compound & space group & theory & electrons per atom (filled shells, Cr 3d) & band centre from the valence band top (filled shells, Cr 3d) [eV] & electrons per atom (filled shells, O 2p) & band centre from the valence band top (filled shells, O 2p) [eV] \\
\hline
Ca3Cr2O7 & I4/mmm & r2SCAN+U & 4.0 & -3.65 & 5.1 & -3.15 \\